formula & case & method & remark & result \\
\hline
Si-O bond breaking by F⁻(aq) in SiGe modeled as a SiH(GeH$_3$)$_2$-OH cluster & 3 additional explicit water molecules, 1 M etchant, associative mechanism & ωB97M-V/C-PCM//B3LYP-D4 & this method missed its lab check; in ωB97M-V/SMD it lies below a neighboring minimum, so is no barrier from that side & G$_{rel}$ of the second TS (Si–O bond rupture with 2 H transfers, 25 °C, isolated reactants = 0) 83.6 kJ mol⁻¹ \\
H$_3$O⁺-assisted cleavage of the Si–N bond by H$_3$PO$_4$ in water for the Si(CH$_2$SiH$_3$)(OH)$_2$-NHSiH$_3$ cluster model of SiCN & reactants plus 3 explicit H2O, preformed etchant complex conc. 1 M, associative mechanism & ωB97M-V/C-PCM//B3LYP-D4 & this method missed its lab check; in ωB97M-V/SMD it lies below a neighboring minimum, so is no barrier from that side & ΔG of TS2 vs. separated reactants (Si–N cleavage, 25 °C) 16.0 kJ mol⁻¹ \\
aqueous etching reaction in which HF acts with HCl to split the Si–N bond of Si(NH$_2$)(OH)$_2$-NHSiH$_3$ (a model cluster for Si3N4) & reactants plus 3 explicit H2O, preformed etchant complex conc. 1 M, associative mechanism & ωB97M-V/SMD//B3LYP-D4 & this method missed its lab check; in ωB97M-V/SMD it lies below a neighboring minimum, so is no barrier from that side & Gibbs energy ΔG of transition state 2 (transfer of hydrogen) relative to the infinitely separated reactants at 25 °C -51.6 kJ mol⁻¹ \\
aqueous Si-O scission with H$_3$PO$_4$ as the etching species (SiF$_3$-OSiH$_3$ cluster for SiO$_2$) & without additional explicit water molecules, etchant 1 mol L⁻¹, associative route & ωB97M-V/SMD//B3LYP-D4 & this method missed its lab check; in ωB97M-V/SMD it lies below a neighboring minimum, so is no barrier from that side & Gibbs energy ΔG of transition state 2 (transfer of hydrogen) relative to the infinitely separated reactants at 25 °C 46.1 kJ mol⁻¹ \\
the aqueous cleavage of the B-O bond of B(OH)2-OSi(OH)3 (a cluster model of borosilicate glass) by water & 4 further explicit waters, in pure water, associative path & LC-ωPBE-D3(BJ)/SMD//B3LYP-D4 & this method missed its lab check; in ωB97M-V/SMD it lies below a neighboring minimum, so is no barrier from that side & Gibbs energy ΔG of transition state 2 (transfer of hydrogen) relative to the infinitely separated reactants at 25 °C 37.2 kJ mol⁻¹ \\
the aqueous cleavage of the Ge-O bond of Ge(GeH3)(OH)2-OGeH3 (a cluster model of germanium's native oxide) by H3PO4 & 3 further explicit waters, etchant at 1 mol/L, associative path & LC-ωPBE-D3(BJ)/SMD//B3LYP-D4 & this method missed its lab check; no saddle was found, so a constrained structure stands in for it & ΔG of TS2 vs. separated reactants (Ge–O cleavage, 25 °C) 28.3 kJ mol⁻¹ \\
the aqueous cleavage of the Ge-O bond of Ge(SiH3)3-OH (a cluster model of SiGe) by F⁻ & 3 further explicit waters, etchant at 1 mol/L, associative path & ωB97M-V/SMD//B3LYP-D4 & this method missed its lab check; in ωB97M-V/SMD it lies below a neighboring minimum, so is no barrier from that side & Gibbs energy ΔG of transition state 2 (transfer of hydrogen) relative to the infinitely separated reactants at 25 °C 67.1 kJ mol⁻¹; free energy of the third transition state (Ge-O bond breaking with hydrogen transfer) with respect to the isolated reactants at 25 °C 78.6 kJ mol⁻¹ \\
reaction in which HF$_2$⁻, accompanied by NH$_4$⁺, splits the Si–N bond of the silicon nitride model fragment Si(NH$_2$)$_3$-N(SiH$_3$)$_2$ in an aqueous medium & reactants plus 3 explicit H2O, preformed etchant complex conc. 1 M, associative mechanism & ωB97M-V/SMD//B3LYP-D4 & this method missed its lab check & Gibbs energy ΔG of transition state 2 (transfer of hydrogen) relative to the infinitely separated reactants at 25 °C -13.0 kJ mol⁻¹; G(TS3, Si-F forming) − G(separated reactants) at 25 °C -11.5 kJ mol⁻¹ \\
the aqueous cleavage of the Sn-O bond of Sn(OH)3-OSn(OH)3 (a cluster model of SnO2) by H3PO4 & 4 further explicit waters, etchant at 1 mol/L, a path on which the metal first binds the new group & r2SCAN-D4/SMD//B3LYP-D4 & this method missed its lab check; no saddle was found, so a constrained structure stands in for it; includes the metal's uptake of water; the metal may hold too few waters; forms with a further bridge, which can be much lower, were left out & ΔG of TS2 vs. separated reactants (Sn–O cleavage, 25 °C) -93.3 kJ mol⁻¹ \\
Si-O bond breaking by HF$_2$⁻(aq) in SiO$_2$ modeled as a Si(OSiH$_3$)(OH)$_2$-OSiH$_3$ cluster & 6 additional explicit water molecules, 1 M etchant, associative mechanism & PBE0-D3(BJ)/SMD//B3LYP-D4 & this method missed its lab check; in ωB97M-V/SMD it lies below a neighboring minimum, so is no barrier from that side & Gibbs energy ΔG of transition state 2 (transfer of hydrogen) relative to the infinitely separated reactants at 25 °C 38.4 kJ mol⁻¹ \\
Ga(OH)$_2$(H$_2$O)-SbH$_2$ + Br$_2$ reaction in water (Ga–Sb bond oxidation, cluster model of GaSb) & 3 additional explicit water molecules, 1 M etchant, stepwise oxidation & r2SCAN-D4/SMD//B3LYP-D4 & this method missed its lab check; no saddle was found, so a constrained structure stands in for it; includes the metal's uptake of water; the metal may hold too few waters & Gibbs energy at 25 °C of the second transition state, where the antimony–bromine bond forms, referenced to infinitely separated reactants -171.8 kJ mol⁻¹ \\
the aqueous cleavage of the Si-N bond of SiF3-NHCH3 (a cluster model of SiCN) by HF & 3 further explicit waters, etchant at 1 mol/L, associative path & r2SCAN-D4/SMD//B3LYP-D4 & this method missed its lab check; in ωB97M-V/SMD it lies below a neighboring minimum, so is no barrier from that side & ΔG(TS2, 2 H transfers) vs. separated reactants at 25 °C -17.2 kJ mol⁻¹ \\
the aqueous cleavage of the Si-N bond of Si(NHSiH3)F2-NHSiH3 (a cluster model of silicon nitride) by HO2⁻ (keeping its O-O bond) & 3 further explicit waters, etchant at 1 mol/L, associative path & PBE0-D3(BJ)/SMD//B3LYP-D4 & this method missed its lab check; in ωB97M-V/SMD it lies below a neighboring minimum, so is no barrier from that side & Gibbs energy ΔG of transition state 2 (transfer of hydrogen) relative to the infinitely separated reactants at 25 °C -1.1 kJ mol⁻¹ \\
acetolysis of the Si-N bond of the silicon nitride cluster model SiF$_3$-N(SiH$_3$)$_2$ by acetic acid in aqueous solution & 3 additional explicit water molecules, 1 M etchant, associative mechanism & LC-ωPBE-D3(BJ)/SMD//B3LYP-D4 & this method missed its lab check; in ωB97M-V/SMD it lies below a neighboring minimum, so is no barrier from that side & Gibbs energy ΔG of transition state 2 (transfer of hydrogen) relative to the infinitely separated reactants at 25 °C 6.8 kJ mol⁻¹ \\
H$_3$PO$_4$-promoted hydrolysis by water of the Si-O bond of a SiH(CH$_3$)$_2$-OSiH$_3$ model cluster (silylated oxide or low-k film), aqueous & 3 additional explicit water molecules, 1 M etchant, associative mechanism & LC-ωPBE-D3(BJ)/SMD//B3LYP-D4 & this method missed its lab check; in ωB97M-V/SMD it lies below a neighboring minimum, so is no barrier from that side & G$_{rel}$ of transition state 2 (H transfer and Si–O bond rupture, 25 °C, zero at the isolated reactants) 90.6 kJ mol⁻¹ \\
aqueous Si–N bond cleavage in Si(NHSiH$_3$)$_2$F-NHSiH$_3$ (Si3N4 cluster model) by H2O with the assistance of H$_3$PO$_4$ & 3 additional explicit water molecules, 1 M etchant, associative mechanism & PBE0-D3(BJ)/SMD//B3LYP-D4 & this method missed its lab check & Gibbs energy ΔG of transition state 2 (transfer of hydrogen) relative to the infinitely separated reactants at 25 °C 32.7 kJ mol⁻¹; Gibbs free energy of the second intermediate (adduct) relative to the separated reactants at 25 °C 6.9 kJ mol⁻¹; G$_{rel}$ of the 3rd TS (H transfer, T = 25 °C, zero at separated reactants) 31.0 kJ mol⁻¹ \\
aqueous cleavage of the Ge-O bond of Ge(GeH3)(OH)2-OGeH3 (a cluster model of germanium's native oxide) by water & pure water, 3 explicit water molecules added, via the associative pathway & r2SCAN-D4/SMD//B3LYP-D4 & this method missed its lab check; in ωB97M-V/SMD it lies below a neighboring minimum, so is no barrier from that side & ΔG of TS2 vs. separated reactants (Ge–O cleavage, 25 °C) 37.1 kJ mol⁻¹ \\
B-O bond-breaking reaction in wet etching of borosilicate glass (modeled as a BF$_2$-OSi(OH)$_3$ cluster) by aqueous H$_2$F$_3$⁻ & 3 additional explicit water molecules, 1 M etchant, associative mechanism & ωB97M-V/C-PCM//B3LYP-D4 & this method missed its lab check; in ωB97M-V/SMD it lies below a neighboring minimum, so is no barrier from that side & Gibbs energy ΔG of transition state 2 (transfer of hydrogen) relative to the infinitely separated reactants at 25 °C -18.4 kJ mol⁻¹ \\
aqueous Si–N bond cleavage in Si(NH$_2$)(OH)$_2$-NHSiH$_3$ (Si3N4 cluster model) by H2O with the assistance of NH$_3$ & 3 additional explicit water molecules, 1 M etchant, associative mechanism & ωB97M-V/C-PCM//B3LYP-D4 & this method missed its lab check; in ωB97M-V/SMD it lies below a neighboring minimum, so is no barrier from that side & Gibbs energy ΔG of transition state 2 (transfer of hydrogen) relative to the infinitely separated reactants at 25 °C 24.4 kJ mol⁻¹; ΔG(TS5, Si-N breaking) at 25 °C relative to separated reactants 29.5 kJ mol⁻¹ \\
the aqueous oxidation of the Si-Ge bond of SiH(OH)2-GeH3 (a cluster model of SiGe) by H2O2 with F⁻ & 3 further explicit waters, etchant at 1 mol/L, its parts already together, multistep oxidation & r2SCAN-D4/SMD//B3LYP-D4 & this method missed its lab check; in ωB97M-V/SMD it lies below a neighboring minimum, so is no barrier from that side & ΔG of TS2 vs. separated reactants (Si–Ge cleavage, 25 °C) 17.2 kJ mol⁻¹ \\
Hf–N bond-breaking step in wet etching of surface-oxidized hafnium nitride by aqueous H$_2$O$_2$ (Hf(OH)$_3$-NHHf(OH)$_3$ cluster, no O–O scission) & explicit solvation by 3 further H2O, 1 mol dm⁻³ etchant, mechanism in which the metal first coordinates the new ligand & r2SCAN-D4/SMD//B3LYP-D4 & this method missed its lab check; in ωB97M-V/SMD it lies below a neighboring minimum, so is no barrier from that side; includes the metal's uptake of water; the metal may hold too few waters; forms with a further bridge, which can be much lower, were left out & Gibbs energy ΔG of transition state 2 (transfer of hydrogen) relative to the infinitely separated reactants at 25 °C -165.5 kJ mol⁻¹; G$_{rel}$ of the 3rd TS (H transfer, T = 25 °C, zero at separated reactants) -197.3 kJ mol⁻¹ \\
Hf silicate Hf-O scission by HF$_2$⁻ (Hf(OH)$_3$-OSi(OH)$_3$ cluster, aqueous phase) & explicit solvation by 3 further H2O, 1 mol dm⁻³ etchant, mechanism in which the metal first coordinates the new ligand & ωB97M-V/SMD//B3LYP-D4 & this method missed its lab check; includes the metal's uptake of water; the metal may hold too few waters; forms with a further bridge, which can be much lower, were left out & Gibbs energy at 25 °C of the second transition state, where the hafnium–fluorine bond forms, referenced to infinitely separated reactants -63.1 kJ mol⁻¹ \\
the aqueous cleavage of the Ge-O bond of Ge(OH)3-OGe(OH)3 (a cluster model of GeO2) by H3PO4 & 1 further explicit water, etchant at 1 mol/L, associative path & r2SCAN-D4/SMD//B3LYP-D4 & this method missed its lab check; in ωB97M-V/SMD it lies below a neighboring minimum, so is no barrier from that side & Gibbs energy ΔG of transition state 2 (transfer of hydrogen) relative to the infinitely separated reactants at 25 °C -0.4 kJ mol⁻¹; TS4 Gibbs energy ΔG referenced to the separate reactants at 25 °C (Ge–O bond rupture) 17.2 kJ mol⁻¹ \\
Si-Ge bond breaking by HF$_2$⁻(aq) in SiGe modeled as a Si(SiH$_3$)$_2$(OH)-GeH$_3$ cluster & 3 additional explicit water molecules, 1 M etchant, associative mechanism & PBE0-D3(BJ)/SMD//B3LYP-D4 & this method missed its lab check; no saddle was found, so a constrained structure stands in for it; in ωB97M-V/SMD it lies below a neighboring minimum, so is no barrier from that side & ΔG of TS2 vs. separated reactants (Si–Ge cleavage, 25 °C) 47.6 kJ mol⁻¹ \\